Calculations on SnCdPb3Te5 (space group R3m, No. 160) with rev-vdW-DF2 yield an E_form of -0.44 eV per atom. With r²SCAN+rVV10, we obtain for ordered BaS0.8Se0.2 (space group C2/m, No. 12) (remark: doubtful: it includes the strain energy of another functional's geometry) an E_form of -2.47 eV per atom.